Simulation summary

1. a parallel bilayer of GaS in AbbA BccB stacking, at +2% biaxial strain, sites lettered from the bottom, anions in capitals: HSE06-D3(BJ) on r²SCAN+rVV10 geometries (remark: not checked against measurements) electrostatic potential step (vacuum above minus below) -1.2 mV
2. bilayer of MoSiGeN4 (N-Ge-N-Mo-N-Si-N from the bottom) on MoSi2N4 in AbBcBbA BcCaCcB stacking, stacking sequence read from the bottom up, capital letters denote anions, lattice-matched by strain: HSE06-D3(BJ) on r²SCAN+rVV10 geometries (remark: not checked against measurements) electrostatic potential step (vacuum above minus below) 724.3 mV
3. bilayer of α-In2Se3-type Al2Se3 (fourfold side down) in AbBcA BaAcB stacking, stacking order: bottom → top, anions: uppercase: HSE06-D3(BJ) on r²SCAN+rVV10 geometries (remark: not checked against measurements) electrostatic potential step (vacuum above minus below) -3890.4 mV
4. a bilayer of PtSSe (S-Pt-Se from the bottom) on PtSe2 in AbC CaB stacking, sites lettered from the bottom, anions in capitals, strained to a common lattice: optB86b-vdW (remark: not checked against measurements) electrostatic potential step (vacuum above minus below) 576.7 mV
5. bilayer of GaSe-type GaInTe2 (Te-Ga-In-Te from the bottom) on GaSe-type GaInTe2 (Te-In-Ga-Te from the bottom) in AbbA BccB stacking, stacking order: bottom → top, anions: uppercase: optB86b-vdW (remark: not checked against measurements) electrostatic potential step (vacuum above minus below) -57.9 mV, interlayer shear mode of rigid layers 13.0 cm-1, interlayer breathing mode of rigid layers 20.7 cm-1, mean electrostatic potential at the upper layer's atoms minus the lower's -59.3 mV
6. parallel bilayer of CdI2-type ZnBr2 on SnS2 midway between AbC AbC and AbC BcA stacking, stacking sequence read from the bottom up, capital letters denote anions, lattice-matched by strain: rev-vdW-DF2 (remark: not checked against measurements) electrostatic potential step (vacuum above minus below) 102.1 mV
7. bilayer of H-MoSeTe (Se-Mo-Te from the bottom) on H-MoSeTe (Te-Mo-Se from the bottom) in AbA BcB stacking, stacking order: bottom → top, anions: uppercase: optB86b-vdW (remark: not checked against measurements) electrostatic potential step (vacuum above minus below) -72.5 mV, interlayer shear mode of rigid layers 17.1 cm-1, interlayer breathing mode of rigid layers 28.1 cm-1, splitting of the top two valence bands at K 74 meV, mean electrostatic potential at the upper layer's atoms minus the lower's -70.6 mV
8. two CdI$_{2}$-type CaCl$_{2}$ monolayers stacked antiparallel in AbC AcB stacking, stacking order: bottom → top, anions: uppercase: HSE06-D3(BJ) on r²SCAN+rVV10 geometries (remark: not checked against measurements) electrostatic potential step (vacuum above minus below) -67.4 mV
9. bilayer of H-MoSTe (S-Mo-Te from the bottom) in AbA BcB stacking, stacking order: bottom → top, anions: uppercase: rev-vdW-DF2 (remark: not checked against measurements; rough, as the gap is nearly or fully closed) electrostatic potential step (vacuum above minus below) 2521.9 mV, interlayer shear mode of rigid layers 20.4 cm-1, interlayer breathing mode of rigid layers 30.9 cm-1
10. a bilayer of GaSe-type In2SeTe (Te-In-In-Se from the bottom) on GaSe-type In2SeTe (Se-In-In-Te from the bottom) in AbbA BccB stacking, sites lettered from the bottom, anions in capitals: HSE06-D3(BJ) on r²SCAN+rVV10 geometries (remark: not checked against measurements) electrostatic potential step (vacuum above minus below) -28.3 mV
11. bilayer of GaSe-type GaInSe2 (Se-Ga-In-Se from the bottom) on ZrSe2 in AbC AbbA stacking, stacking sequence read from the bottom up, capital letters denote anions, lattice-matched by strain: optB86b-vdW (remark: not checked against measurements) electrostatic potential step (vacuum above minus below) -210.6 mV, interlayer shear mode of rigid layers 16.5 cm-1, interlayer breathing mode of rigid layers 28.5 cm-1
12. BP on WSSe in AbA Ca stacking, WSSe ordered S-W-Se from the bottom, stacking sequence read from the bottom up, capital letters denote anions, lattice-matched by strain: optB86b-vdW (remark: not checked against measurements) electrostatic potential step (vacuum above minus below) 838.0 mV, interlayer breathing mode of rigid layers 50.0 cm-1
13. bilayer of GaSe-type GaInSe2 (Se-Ga-In-Se from the bottom) on SnSe2 in AbC BccB stacking, stacking sequence read from the bottom up, capital letters denote anions, lattice-matched by strain: HSE06-D3(BJ) on r²SCAN+rVV10 geometries (remark: not checked against measurements) electrostatic potential step (vacuum above minus below) -225.1 mV
14. bilayer of H-WSTe (S-W-Te from the bottom) midway between AbA BcB and AbA CaC stacking, stacking order: bottom → top, anions: uppercase: optB86b-vdW (remark: not checked against measurements; rough, as the gap is nearly or fully closed) electrostatic potential step (vacuum above minus below) 2604.6 mV
15. bilayer of α-In2Se3-type Al2Te3 (fourfold side down) in AbBcA BcCaB stacking, stacking order: bottom → top, anions: uppercase: rev-vdW-DF2 (remark: not checked against measurements; rough, as the gap is nearly or fully closed) electrostatic potential step (vacuum above minus below) -2092.7 mV, interlayer shear mode of rigid layers 13.0 cm-1, interlayer breathing mode of rigid layers 20.9 cm-1
16. bilayer of ZrSSe (S-Zr-Se from the bottom) in AbC AbC stacking, stacking order: bottom → top, anions: uppercase: rev-vdW-DF2 (remark: not checked against measurements) electrostatic potential step (vacuum above minus below) -54.4 mV, interlayer shear mode of rigid layers 19.2 cm-1, interlayer breathing mode of rigid layers 36.9 cm-1